DFT results

When Ni2As in Cmc21 is calculated with r2SCAN, the shear elastic modulus is 57 GPa and the Young modulus is 154 GPa.
Experiment gives Fe2O3 (hematite, R-3c) a shear modulus of 91 GPa (298 K) and a Young's modulus of 200 GPa (approximate). We ran r2SCAN on Fe2O3 in Pbca and found that its shear elastic modulus is 85 GPa and its Young modulus is 223 GPa.
We ran r2SCAN on Gd4La2O9 in C2/m and found that its shear elastic modulus is 52 GPa and its Young modulus is 139 GPa.
When MnMgSi in P4/nmm is calculated with r2SCAN, the shear elastic modulus is 48 GPa and the Young modulus is 118 GPa.
We ran r2SCAN on Hf2GeSi3 in Amm2 and found that its shear elastic modulus is 94 GPa and its Young modulus is 229 GPa.
We ran r2SCAN+U+rVV10 on MoHfMnO7 in P-3 and found that its shear elastic modulus is 42 GPa and its Young modulus is 105 GPa.
We ran r2SCAN+U on VNiNaO4 in R-3 and found that its shear elastic modulus is 34 GPa and its Young modulus is 88 GPa.
When FeSb2 in I4/mcm is calculated with r2SCAN, the shear elastic modulus is 28 GPa and the Young modulus is 76 GPa.
When AcPb2Br2F5 in P63/mmc is calculated with r2SCAN+rVV10, the shear elastic modulus is 15 GPa and the Young modulus is 39 GPa.
When Tl4Hf5O12 in P-3 is calculated with r2SCAN+rVV10, the shear elastic modulus is 30 GPa and the Young modulus is 79 GPa.
We ran r2SCAN on GaPt2GeSe8 in P2/m and found that its shear elastic modulus is 22 GPa and its Young modulus is 56 GPa.
When Zn2PtTa5 in P-4m2 is calculated with r2SCAN, the shear elastic modulus is 91 GPa and the Young modulus is 238 GPa.
We ran r2SCAN+rVV10 on In2SeS2 in R-3m and found that its shear elastic modulus is 24 GPa and its Young modulus is 59 GPa.
We ran r2SCAN on W3NaC2N2 in R3m and found that its shear elastic modulus is 148 GPa and its Young modulus is 370 GPa.
When Zn13K2Te14 in P-4m2 is calculated with r2SCAN+rVV10, the shear elastic modulus is 23 GPa and the Young modulus is 58 GPa.
We ran r2SCAN on CaGdSc4O8 in Pmn21 and found that its shear elastic modulus is 91 GPa and its Young modulus is 230 GPa.
When K2Ti2O5 in C2/m is calculated with r2SCAN, the shear elastic modulus is 33 GPa and the Young modulus is 86 GPa.
When Ge6Si3P4S12 in P-43m is calculated with r2SCAN, the shear elastic modulus is 2 GPa and the Young modulus is 7 GPa.
We ran r2SCAN+rVV10 on Ta8InTe in I4mm and found that its shear elastic modulus is 48 GPa and its Young modulus is 129 GPa.
We ran r2SCAN on Ag3Ge2Si3P6 in I-43m and found that its shear elastic modulus is 44 GPa and its Young modulus is 112 GPa.
We ran PBEsol on NbTc2Si in P42/n and found that its shear elastic modulus is 97 GPa and its Young modulus is 258 GPa.
We ran r2SCAN on Nb4O11 in P1 and found that its shear elastic modulus is 55 GPa and its Young modulus is 143 GPa.
When Mo2Ga3La3O12 in P1 is calculated with r2SCAN, the shear elastic modulus is 49 GPa and the Young modulus is 129 GPa.
When Al6Ni5 in Immm is calculated with r2SCAN, the shear elastic modulus is 83 GPa and the Young modulus is 213 GPa.